Calculated properties

| formula | space group | system | method | remark | result |
|---|---|---|---|---|---|
| hydroxylated monoclinic HfO2(-111), with 2.3 terminal OH, 2.3 bridging OH and 2.3 H2O per nm² | - | C atom (in C6H19HfN3; bonded to 3 H and N; C-N 1.46 Å; one of 4 alike) of reacted Hf(NMe2)4 (split into C6H19HfN3 (with H from the slab, on Hf and O) and C2H7N (with H from the slab, with no bond to the surface)), coverage 0.76 per nm² | PBEsol ΔSCF on r2SCAN+rVV10 geometries | its lab check passed, but had no case like this; other products may be lower | EB(C 1s) (adsorbate-free surface E_vac = 0, calibrated to one experimental line) 289.86 eV |
| Fe/α-quartz SiO2(0001) (single adatom, bare siloxane-terminated surface) | - | - | r2SCAN+rVV10 | this method missed its lab check on metal adatoms | adsorption energy relative to the free atom (negative = bound) -0.277 eV |
| zircon-type ZrSiO4 | - | fluorine-on-oxygen substitution adjacent to a zirconium vacancy defect (F_{O}–Vac_{Zr}), charge 0, spin 1/2, about C1 symmetry, nucleus: Zr with 8 O at 1.98 to 2.41 Å, 2.41 Å from the atom with the most spin | DD-PBE0 on HSE06 geometries | this charge is never the stable one; the isotropic part lacks core polarization | ⁹¹Zr dipolar hyperfine term T (A∥ = a_iso + 2T) 0.27 MHz |
| adsorbate-free Ta (110) facet | - | C atom (bonded to 3 H and N; one of 4 alike) of intact adsorbed SiMe2(NMe2)2, areal coverage of 0.81 per square nanometer | r2SCAN ΔSCF on r2SCAN+rVV10 geometries | not checked against measurements; at best metastable, as a reacted form is lower | vacuum-referenced C 1s binding-energy shift (work function of the adsorbate-free surface added) vs. gas-phase SiMe2(NMe2)2 (C bonded to 3 H and N) -0.09 eV; initial-state part of the C 1s shift (relative to C bonded to 3 H and N in gaseous SiMe2(NMe2)2, after adding the adsorbate-free surface's work function) 2.29 eV; final-state (screening) part of the C 1s shift (relative to C bonded to 3 H and N in gaseous SiMe2(NMe2)2, after adding the adsorbate-free surface's work function) -2.38 eV |
| InAl3As4 | P-43m | tungsten-on-indium substitution (W_{In}), alloy with an ordered atomic arrangement | DD-RSH-CAM | spin-orbit coupling matters here, and is left out; less sure for a partly filled d or f shell | (0/+) charge transition level above the VBM 1.27 eV; (0/+) charge transition level below the CBM 0.98 eV; (−/0) charge transition level above the VBM 1.78 eV; (−/0) charge transition level below the CBM 0.48 eV |
| a-In–Ga–Zn–O with cation ratio In:Ga:Zn = 3:1:1 | - | In atom (bonded to 5 O; 3.62 Å from the defect) at an O vacancy holding one H (charge +1; as H on metal; the missing O was bonded to 3 In; nearest metals In at 2.0 Å, In at 2.1 Å, In at 2.3 Å, Zn at 2.8 Å and Ga at 3.3 Å) | r2SCAN meta-GGA | such values missed their lab check, which had only other elements; a learned potential made the glass; includes a lasting rearrangement of the glass | indium-115 quadrupolar coupling C_Q -195 MHz; quadrupolar asymmetry parameter ηQ 0.73 |
| rutile magnesium difluoride | - | barium-on-magnesium substitution (Ba_{Mg}) | HSE06 hybrid DFT | - | ZPL energy for electron capture by the +1 charge state 9.15 eV; Franck–Condon shift for electron capture at charge +1 2.69 eV; mean phonon energy Eph for capture of an electron by the +1 charge state 65 meV; HR factor S, lower limit (e⁻ capture, charge state +1) 41.4; classical barrier for nonradiative electron capture in the +1 charge state 3.87 eV; luminescence peak if a centre of charge +1 captures an electron radiatively 6.46 eV |
| wurtzite AlN | P63mc | Be on Al's site next to C on N's site, charge +1, spin 1/2, about Cs symmetry, nucleus: Be with 3 N at 1.68 to 1.71 Å and 1 C at 1.85 Å, part of the defect, 1.85 Å from the atom with the most spin | r2SCAN on HSE06 geometries | this charge is never the stable one | A_iso(⁹Be) 2.15 MHz; ⁹Be anisotropic hyperfine parameter b (A∥ = a + 2b) -0.63 MHz; e²qQ/h (⁹Be) 1.07 MHz; integrated spin magnetization in the atom's Voronoi volume -0.005 electrons |
| α-Al2O3 | R-3c | Ca on Al's site next to Si on Al's site, in its lowest form at each charge | HSE06 hybrid DFT | not checked against measurements | relaxation volume ΔV_rel of the +1 charge state, Fermi energy at the valence band edge 9.3 Å^3; ΔV_rel (q = +1, EF = EC) 17.5 Å^3 |
| Si(111), with one H on each top Si atom | - | etch step (*Si)SiBr3 + HBr(g) → *SiH + SiBr4(g) (HBr breaking the last Si-Si back bond; once the site has reacted with 2 HBr), 1.15 nm² cell | rev-vdW-DF2//r2SCAN+rVV10 | r2SCAN+rVV10 missed its lab check on barriers | activation energy from the adsorbed state 1.35 eV; ETS (relative to separated reactants) 1.12 eV; max(E_later − E_earlier) over all pairs of states on the reaction pathway, desorption included 1.35 eV |
| LaCu2Si2 | I4/mmm | - | DFT (PBEsol) | not checked against measurements | ρλ along the a axis at constant λ 16.0 ×10⁻¹⁶ Ω m²; product of bulk resistivity and electron mean free path for current along c, with constant mean free path 13.6 ×10⁻¹⁶ Ω m²; (ρ₀λ)_avg, average over transport directions, constant mean free path 15.1 ×10⁻¹⁶ Ω m² |
| OsAl | Pm-3m | free-standing 0.8 nm diameter [110] nanowire, 16 atoms per repeat, as Al8Os8, 300 K, current along the wire | PBEsol + non-self-consistent spin-orbit coupling on rescaled r2SCAN geometries | not checked against measurements; partly reconstructed from the ideal cut; functionals differ widely on its moments; its moments gain little, and may vanish with more k-points; run without spin, though it may be magnetic | ballistic conductance 4.83 G₀; ballistic conductance per unit area 0.737 ×10¹⁵ S/m²; ballistic conductance per unit area relative to bulk 0.589; conductivity normalised by its bulk value at the same constant τ 0.259 |
| osmium adatom on copper (110) | - | - | transition-state theory on RPBE | the same calculation in r2SCAN+rVV10 missed its lab check on barriers; the adatom is metastable, as it's lower once it enters or rearranges the surface; the prefactor is assumed, and may be tenfold off | single-path rate of place exchange between adatom and surface atom at 25 °C 1.6e+09 s⁻¹; single-path rate of place exchange between adatom and surface atom at 100 °C 1.1e+10 s⁻¹; single-path rate of place exchange between adatom and surface atom at 250 °C 9.9e+10 s⁻¹; single-path rate of place exchange between adatom and surface atom at 400 °C 3.6e+11 s⁻¹ |
| gaseous SbEt | - | name: ethylantimony | binary-encounter-Bethe (BEB) theory on G0W0 levels//ωB97X-D3(BJ) | this method missed its lab check | total electron ionization (EI) cross-section maximum 11.5 Å² |
| free-standing (112) slab of tetragonal (P42/nmc) ZrO2 with 8 cation layers | - | indexing cell: 3.6 × 3.6 × 5.2 Å, adsorbate: O (as peroxide), coverage per face: 1 O per 37 Å² cell | LDA on r2SCAN+rVV10 geometries | not checked against measurements; the bare film is only metastable | peroxide formation energy per added O, referenced to the clean slab and O2 (negative = exothermic) -0.854 eV |
| bare Si0.5Ge0.5(100), with buckled dimers (p(2×2)) | - | one impact of a neutral 15 eV Ar atom, incident along the normal, aimed at a point 0.1 Å from the highest Si atom, on a line that passes 0.10 Å from Si 0.9 Å below the top and 1.97 Å from Ge 3.1 Å below the top, slab at 0 K | r2SCAN meta-GGA | not checked against measurements; not converged with the k-mesh; one trajectory, not a mean | energy of the relaxed post-impact slab and all outgoing species at rest, relative to the initial slab plus the isolated projectile 2.09 eV |